ZrCp(NMe2)3 adsorbed on a free monolayer of MoS2, coverage 0.72 per nm², intact; ωB97M-V//r2SCAN+rVV10 (remark: not checked against measurements); adsorption energy (negative if bound): -0.92 eV
monoclinic HfO2 (P21/c), P on O's site, on the 4e site with 3 Hf + 1 O neighbours at a mean 2.19 Å; HSE06 (remark: an unsure finite-size correction; the host's gap may be too narrow; not checked against measurements); transition level above valence band (+5/+3): 2.50 eV; transition level below conduction band (+5/+3): 3.19 eV
B-substituted wurtzite Al0.75Sc0.25N (2.08% cation-site substitution), stress-free, one quasi-random Al35Sc12BN48 cell, lowest unconstrained path found for polarization reversal in 48 formula units; HSE06 on r2SCAN+rVV10 geometries; calculated band gap (at the transition state): 4.09 eV
Ti5Si3 (P63/mcm), (10-10) slab, outer planes as cut: Ti2/Ti2Si2/Ti2/Ti2 at depths of 0.0/1.6/3.2/3.8 Å; RPBE//rev-vdW-DF2 (remark: not checked against measurements); work function: 3.74 eV; vs experiment: Ti5Si3 (P63/mcm): work function 3.71 eV